r2SCAN on HSE06 geometries gives the Si<sub>Hf</sub>–N<sub>O</sub> pair in monoclinic hafnium oxide (charge +2, spin 1/2, on the O site with 3 Hf at a mean 2.08 Å, about C1 symmetry, nucleus: O with 1 Si at 1.71 Å and 2 Hf at 2.15 to 2.19 Å, 2.38 Å from the atom with the most spin) a quadrupole coupling eQVzz/h of ¹⁷O of -3.63 MHz and a net spin on the atom (in its Voronoi cell) of 0.043 electrons.
r2SCAN on HSE06 geometries gives As on Si's site next to C on Si's site in α-quartz SiO2 in P3221 (charge 0, spin 1/2, about C1 symmetry, nucleus: O with 1 Si at 1.62 Å and 1 As at 1.81 Å, 1.81 Å from the atom with the most spin) (remark: this charge is never the stable one) a quadrupole coupling eQVzz/h of ¹⁷O of -6.44 MHz and a net spin on the atom (in its Voronoi cell) of 0.205 electrons.